Q: What does DFT-LDA give for intermetallic MgPtCuIn(110) surface (space group F-43m) (11.2 Å thick layer)?
A: The electronic density of states near the Fermi level (within about 0.2 eV) is 0.364 states/eV per atom.

Q: What does optB86b-vdW give for the (001) facet of magnesium ruthenium oxide MgRuO4 (space group P2/c) (5.0 Å thick layer)?
A: The electronic density of states near the Fermi level (within about 0.2 eV) is 0.616 states/eV per atom.

Task: estimate the HSE06 hybrid DFT result for intermetallic Zr3Au2Zn4(001) surface (space group C2/m) (14.0 Å thick layer).
Answer: electronic density of states near the Fermi level (within about 0.2 eV) 0.537 states/eV per atom

Task: estimate the r2SCAN meta-GGA result for the calcium palladium silver silicide CaPdAgSi2 (space group I-4m2).
Answer: electronic density of states near the Fermi level (within about 0.2 eV) 0.413 states/eV per atom

Q: What does HSE06 hybrid DFT give for Ba5AuAg4 (space group P4/mmm)?
A: The electronic density of states near the Fermi level (within about 0.2 eV) is 0.773 states/eV per atom.

Task: estimate the r2SCAN meta-GGA result for intermetallic Ti5In(010) surface (space group Amm2) (7.3 Å thick layer).
Answer: electronic density of states near the Fermi level (within about 0.2 eV) 1.334 states/eV per atom

Task: estimate the DFT (PBEsol) result for the (10-11) facet of zirconium gallium nitride Zr10Ga6N (space group P-31m) (8.7 Å thick layer).
Answer: electronic density of states near the Fermi level (within about 0.2 eV) 0.979 states/eV per atom

Task: estimate the DFT (PBEsol) result for intermetallic CaCuSn (space group P-62m).
Answer: electronic density of states near the Fermi level (within about 0.2 eV) 0.425 states/eV per atom, modulus of rigidity (Hill average) 36.17 GPa, Hill Young's modulus EH 90.75 GPa, elastic stiffness coefficient c11 109.4 GPa, elastic stiffness coefficient c12 37.37 GPa and elastic stiffness coefficient c13 45.02 GPa

Task: estimate the r²SCAN+SOC result for the (110) facet of gold zinc germanide AuZnGe (space group F-43m) (8.6 Å thick layer) (remark: doubtful).
Answer: electronic density of states near the Fermi level (within about 0.2 eV) 0.377 states/eV per atom

Q: What does r²SCAN+D3(BJ)+SOC give for intermetallic Pt3Ag2(110) surface (space group I4/mmm) (7.8 Å thick layer)?
A: The electronic density of states near the Fermi level (within about 0.2 eV) is 0.801 states/eV per atom.

Q: What does r2SCAN meta-GGA give for intermetallic RhAg3Zn4 (space group P4/mmm)?
A: The electronic density of states near the Fermi level (within about 0.2 eV) is 0.245 states/eV per atom.

Q: What does optB88-vdW give for intermetallic TaRh4Al5(110) surface (space group P4/mmm) (8.3 Å thick layer)?
A: The electronic density of states near the Fermi level (within about 0.2 eV) is 0.485 states/eV per atom.

Task: estimate the BEEF-vdW result for intermetallic MgPt5Pd2 (space group I4/mmm).
Answer: electronic density of states near the Fermi level (within about 0.2 eV) 1.028 states/eV per atom

Task: estimate the r2SCAN meta-GGA result for intermetallic AgCu9(110) surface (space group P4/mmm) (5.5 Å thick layer) (remark: doubtful).
Answer: electronic density of states near the Fermi level (within about 0.2 eV) 0.294 states/eV per atom

Task: estimate the HSE06 hybrid DFT result for the (110) surface of IrRhCoAl3 (space group P4mm) (4.2 Å film) (remark: doubtful).
Answer: electronic density of states near the Fermi level (within about 0.2 eV) 0.377 states/eV per atom

Q: What does DFT (PBEsol) give for the (11-20) surface of MnHgSe2 (space group R-3m) (10.0 Å film)?
A: The electronic density of states near the Fermi level (within about 0.2 eV) is 0.466 states/eV per atom, the spin polarization P close to the Fermi level is 22.08 % and the largest local spin magnetic moment μ_spin is 2.645 μ_B.

Q: What does HSE06 hybrid DFT give for intermetallic AgCuIn2Bi2(110) surface (space group F222) (9.7 Å thick layer)?
A: The electronic density of states near the Fermi level (within about 0.2 eV) is 0.375 states/eV per atom.

Task: estimate the r2SCAN meta-GGA result for intermetallic Au3AgIn5(100) surface (space group I-4m2) (4.6 Å thick layer).
Answer: electronic density of states near the Fermi level (within about 0.2 eV) 0.336 states/eV per atom

Q: What does rVV10 give for intermetallic Ca3RhSn3(110) surface (space group C2/m) (8.4 Å thick layer)?
A: The electronic density of states near the Fermi level (within about 0.2 eV) is 0.461 states/eV per atom.

Task: estimate the HSE06 hybrid DFT result for a (100) film of SrScIn (about 7 Å thick (on the ordered crystal's own axes), with Al for the outermost In).
Answer: electronic density of states near the Fermi level (within about 0.2 eV) 0.639 states/eV per atom

Q: What does DFT (PBEsol) give for intermetallic NiAl2(100) surface (space group C2/m) (6.4 Å thick layer) (remark: doubtful)?
A: The electronic density of states near the Fermi level (within about 0.2 eV) is 0.486 states/eV per atom.

Task: estimate the HSE06 hybrid DFT result for the (10-10) surface of Nb3V3Pt2 (space group R32) (6.1 Å film).
Answer: electronic density of states near the Fermi level (within about 0.2 eV) 0.719 states/eV per atom

Task: estimate the DFT-LDA result for intermetallic TiTaAl(10-10) surface (space group P63/mmc) (7.9 Å thick layer).
Answer: electronic density of states near the Fermi level (within about 0.2 eV) 0.978 states/eV per atom

Task: estimate the DFT (PBEsol) result for a (100) film of Pd2Au2Bi (about 14 Å thick (on the ordered crystal's own axes), with Cu for the outermost Au).
Answer: electronic density of states near the Fermi level (within about 0.2 eV) 0.529 states/eV per atom

Q: What does r2SCAN meta-GGA give for a two-dimensional (2D) nanosheet of V2CS2 (space group P-3m1) (2-layer)?
A: The electronic density of states near the Fermi level (within about 0.2 eV) is 0.326 states/eV per atom.

Task: estimate the r2SCAN meta-GGA result for intermetallic Sr5Ga2(001) surface (space group C2/c) (4.0 Å thick layer).
Answer: electronic density of states near the Fermi level (within about 0.2 eV) 1.470 states/eV per atom

Q: What does r2SCAN meta-GGA give for the (100) facet of copper selenide Cu8Se (space group I4/mmm) (15.6 Å thick layer) (remark: doubtful)?
A: The electronic density of states near the Fermi level (within about 0.2 eV) is 0.302 states/eV per atom.

Q: What does r2SCAN meta-GGA give for intermetallic Ru2Ni2Cu(110) surface (space group I4/mmm) (7.4 Å thick layer)?
A: The electronic density of states near the Fermi level (within about 0.2 eV) is 1.120 states/eV per atom.

Task: estimate the DFT-LDA result for intermetallic MnFe2Ni3(100) surface (space group P4/nmm) (5.2 Å thick layer).
Answer: electronic density of states near the Fermi level (within about 0.2 eV) 1.335 states/eV per atom, spin polarization P close to the Fermi level -26.89 % and largest local spin magnetic moment μ_spin 3.887 μ_B

Task: estimate the HISS result for a (101) film of VPd3Cu2 (about 13 Å thick ({301} on the underlying tetragonal axes)).
Answer: electronic density of states near the Fermi level (within about 0.2 eV) 0.392 states/eV per atom

Task: estimate the HSE06 hybrid DFT result for intermetallic CaPdZnGa(11-20) surface (space group R3m) (4.3 Å thick layer) (remark: doubtful).
Answer: electronic density of states near the Fermi level (within about 0.2 eV) 0.441 states/eV per atom

Task: estimate the r2SCAN meta-GGA result for intermetallic Pt4AgCu5 (space group P4/mmm).
Answer: electronic density of states near the Fermi level (within about 0.2 eV) 0.608 states/eV per atom